First-principles data

RbCd4P2As [R-3m] was studied in r²SCAN, where its lattice constant a equals 4.409 angstrom, its c equals 37.15 angstrom, its density ρ equals 5.353 g cm⁻³ and its average nearest-neighbor distance ⟨dNN⟩ equals 2.728 angstrom.
Within r²SCAN, MoWN2 [P-6m2] (at 10 GPa) is found to have a lattice constant a of 2.834 angstrom, a c of 17.14 angstrom, a density ρ of 12.86 g cm⁻³, an average nearest-neighbor distance ⟨dNN⟩ of 2.161 angstrom, a shortest center-to-vertex distance in the Mo coordination polyhedron of 2.162 angstrom and a d_max from Mo to its first coordination shell of 2.204 angstrom.
Within PBEsol, tetragonal AgAlGeS4 [#82] is found to have a lattice constant a of 5.594 angstrom, a c of 9.812 angstrom, a density ρ of 3.631 g cm⁻³, an average nearest-neighbor distance ⟨dNN⟩ of 2.281 angstrom, a shortest center-to-vertex distance in the S coordination polyhedron of 2.240 angstrom and a d_max from S to its first coordination shell of 2.493 angstrom.
tetragonal Lu3O4At [#123] was studied in r²SCAN, where its lattice constant a equals 3.895 angstrom, its c equals 9.246 angstrom, its density ρ equals 9.457 g cm⁻³ and its average nearest-neighbor distance ⟨dNN⟩ equals 2.352 angstrom.
Within r²SCAN, rhombohedral KAgCl3 [#167] is found to have a lattice constant a of 7.160 angstrom, a c of 17.27 angstrom, a density ρ of 3.292 g cm⁻³, an average nearest-neighbor distance ⟨dNN⟩ of 2.684 angstrom, a shortest center-to-vertex distance in the Ag coordination polyhedron of 2.538 angstrom and a d_max from Ag to its first coordination shell of 2.538 angstrom.
Within PBEsol, MnFe2Si [P4/mmm] (spins parallel) is found to have a lattice constant a of 3.863 angstrom, a c of 2.826 angstrom, a density ρ of 7.668 g cm⁻³ and an average nearest-neighbor distance ⟨dNN⟩ of 2.393 angstrom.
Within r²SCAN, cubic TaGe [#198] is found to have a lattice constant a of 5.111 angstrom, a density ρ of 12.62 g cm⁻³, an average nearest-neighbor distance ⟨dNN⟩ of 2.589 angstrom and a minimum pair distance r_min around Ta sites of 2.589 angstrom.
orthorhombic C2H6Br5SeTa [#36] (biaxial ε∥ = +1.6%, (100) plane) was studied in r2SCAN+D3(BJ), where its lattice constant a equals 8.410 angstrom, its lattice constant b equals 12.47 angstrom, its c equals 11.63 angstrom, its density ρ equals 3.752 g cm⁻³, its average nearest-neighbor distance ⟨dNN⟩ equals 1.699 angstrom and its shortest center-to-vertex distance in the H coordination polyhedron equals 1.085 angstrom.
Experiment gives Mo (Im-3m) a = 3.14 Å (bcc, 298 K) and a density of 10.24 g/cm³ (bcc, 293 K). Mo [Im-3m] was studied in r²SCAN, where its lattice constant a equals 3.153 angstrom, its density ρ equals 10.16 g cm⁻³, its average nearest-neighbor distance ⟨dNN⟩ equals 2.731 angstrom, its shortest center-to-vertex distance in the Mo coordination polyhedron equals 2.731 angstrom and its d_max from Mo to its first coordination shell equals 2.731 angstrom.
In the lab, unstrained PbO2 (tP6, P42/mnm) shows a = 4.96 Å. In the lab, unstrained PbO2 (tetragonal, P42/mnm) shows a density of 9375 kg/m³ (293 K). Within r²SCAN, beta-PbO2 (biaxial ε∥ = +1%, (110) plane) is found to have a lattice constant a of 5.009 angstrom, a c of 3.447 angstrom, a density ρ of 9.189 g cm⁻³, an average nearest-neighbor distance ⟨dNN⟩ of 2.179 angstrom, a shortest center-to-vertex distance in the O coordination polyhedron of 2.166 angstrom and a d_max from O to its first coordination shell of 2.204 angstrom.
Within r²SCAN, tetragonal Nb2Co3Al [#123] is found to have a lattice constant a of 2.776 angstrom, a c of 10.10 angstrom, a density ρ of 8.309 g cm⁻³, an average nearest-neighbor distance ⟨dNN⟩ of 2.552 angstrom, a shortest center-to-vertex distance in the Al coordination polyhedron of 2.443 angstrom and a d_max from Al to its first coordination shell of 2.443 angstrom.
Ba2CuO2F2 [I4/mmm] was studied in r²SCAN, where its lattice constant a equals 3.913 angstrom, its c equals 14.61 angstrom, its density ρ equals 6.062 g cm⁻³, its average nearest-neighbor distance ⟨dNN⟩ equals 2.385 angstrom, its shortest center-to-vertex distance in the Cu coordination polyhedron equals 1.957 angstrom and its d_max from Cu to its first coordination shell equals 1.957 angstrom.